First-principles data

Within HSE, Au replacing Ag (Au<sub>Ag</sub>) in Ag<sub>2</sub>K<sub>3</sub>F<sub>7</sub> (Ccce) (site fraction 1/4) (remark: doubtful: it includes the strain energy of another functional's geometry) is found to have a substitution energy of 0.1 eV. Within HSE, Cu replacing Hg (Cu<sub>Hg</sub>) in Zn<sub>2</sub>HgMgS<sub>4</sub> (I-42m) (site fraction 1/4) (remark: doubtful) is found to have a net spin moment of the cell of 1 μB. K2HfTiS4 (P2/m) was studied in MS0 (remark: doubtful: it includes the strain energy of another functional's geometry), where its energy of mixing from KHfS2 and KTiS2 in the R-3m structure equals -10.57 meV/atom. Within GGA-PBEsol, In<sub>3</sub>Sc<sub>6</sub>Cd<sub>2</sub>Mg (C2/m) is found to have a density of states within about 0.4 eV of the Fermi level of 0.794 states/eV per atom, a shear modulus (Hill average) of 33.56 GPa, a Young's modulus (Hill average) of 87.21 GPa, a highest zone-centre vibration of the computed cell of 291.9 cm⁻¹, a Poisson's ratio (Hill average) of 0.299 and a longitudinal speed of sound in a polycrystal of 4.594 km/s. Within GGA-PBEsol, Rh replacing Pb (Rh<sub>Pb</sub>) in tetragonal TiPbO<sub>3</sub> (P4mm) (site fraction 1/8) is found to have a net spin moment of the cell of 1 μB and a largest spin moment on one atom of 0.537 μB. Vanadium replacing Mn in MnCrAs (P4/nmm) (site fraction 1/8) was studied in GGA-PBEsol, where its substitution energy equals -0.5 eV. monoclinic NbWMo₂Te₈ (Pm) was studied in rVV10, where its density of states within about 0.4 eV of the Fermi level equals 0.399 states/eV per atom. A (110)-oriented slab of AlPt<sub>2</sub>Ti (ca. 8 Å thick) was studied in GGA-PBEsol, where its density of states within about 0.2 eV of the Fermi level equals 0.901 states/eV per atom. A neutral W-on-Mo antisite in Nb2W3Mo2 (R-3m) (28-atom cell, from the pure elements) was studied in SCAN+rVV10 (remark: doubtful: it includes the strain energy of another functional's geometry), where its formation energy equals 0.1 eV. Within DFT-LDA, the (100) surface of YPd2Zn4 (P42/mnm) (3.7 Å film) (remark: doubtful: it includes the strain energy of another functional's geometry) is found to have a surface energy of 1.6 J/m². Within OFR2, Pb substituting for Sb (5-fold site) in LaCu2Sb2 (Cmme) (1 in 12) (remark: doubtful: it includes the strain energy of another functional's geometry) is found to have a substitution energy of 0.7 eV. A (010) film of FeCo2B (about 10 Å thick, with Pd for the outermost Co) was studied in GGA-PBEsol, where its density of states within about 0.2 eV of the Fermi level equals 0.897 states/eV per atom, its spin polarisation near the Fermi level equals -53.29 % and its largest spin moment on one atom equals 2.332 μB. Within r²SCAN, InTi<sub>5</sub> (Amm2) is found to have a density of states within about 0.2 eV of the Fermi level of 1.101 states/eV per atom. A neutral vacant Se site (Vac<sub>Se</sub>) (site 2 of 3) in WTaSe<sub>3</sub>Te (Imm2) (24-site supercell, all Δμ = 0 relative to the elemental phases) was studied in DFT-LDA (remark: doubtful: it includes the strain energy of another functional's geometry), where its formation energy equals 3.7 eV. Bi<sub>3</sub>GaAg<sub>3</sub>S<sub>8</sub> (R-3m) was studied in r2SCAN-L, where its density of states within about 0.4 eV of the Fermi level equals 0.302 states/eV per atom. Within GGA-PBEsol, a neutral vacant Pd site (Vac<sub>Pd</sub>) (site 2 of 5) in Pd<sub>12</sub>Ti<sub>3</sub>Zr (P4/mmm) (32-site supercell, all Δμ = 0 relative to the elemental phases) is found to have a formation energy of 2.4 eV. Bi replacing Sn (Bi<sub>Sn</sub>) in SnTl<sub>2</sub>MgS<sub>4</sub> (I-42m) (site fraction 1/4) was studied in DD-r2SCANH, where its theoretical widest gap near the Fermi level equals 1.115 eV, its theoretical gap between filled and empty levels equals 1.115 eV, its net spin moment of the cell equals 1 μB and its largest spin moment on one atom equals 0.186 μB. NbTa<sub>6</sub>(100) surface (C2/m) (5.1 Å thick film) was studied in HSE, where its work function equals 4.1 eV. Ir<sub>6</sub>NbTi<sub>5</sub> (Immm) was studied in MVS, where its density of states within about 0.4 eV of the Fermi level equals 0.576 states/eV per atom. TiVFeCo (F-43m) was studied in DFT-LDA, where its density of states within about 0.4 eV of the Fermi level equals 1.317 states/eV per atom, its spin polarisation near the Fermi level equals 24.39 % and its largest spin moment on one atom equals 0.909 μB. Within GGA-PBEsol, Zr replacing Nb (Zr<sub>Nb</sub>) in cubic perovskite NbBaO<sub>3</sub> (Pm-3m) (14.3% Zr doping) is found to have a density of states within about 0.4 eV of the Fermi level of 0.230 states/eV per atom. Within GGA-PBEsol, Be replacing In (Be<sub>In</sub>) in InPd<sub>3</sub> (Pm-3m) (site fraction 1/8) is found to have a density of states within about 0.4 eV of the Fermi level of 0.773 states/eV per atom. Sn<sub>3</sub>K<sub>2</sub>Te<sub>5</sub>(100) surface (C2/m) (13.6 Å thick film) was studied in GGA-PBEsol, where its ionization potential equals 3.7 eV. AlTi<sub>2</sub>O<sub>5</sub>(001) surface (Cmcm) (14.5 Å thick film) was studied in r²SCAN, where its surface energy equals 1.6 J/m².